Simulation summary

At the HSE06 hybrid DFT level, a near-interface N vacancy in SiO2/Si3N4 (distance to interface 1 = 1.1 Å, in a-SiO2, Si coordination number 3) (remark: one site in one model; shallow levels aren't counted; the defect moves or rebonds away from this site; probably a metastable form) shows a stable charge state at the VBM of amorphous Si3N4 of 1 e and an equilibrium charge state at E_F = E_C in a-Si3N4 of -1 e.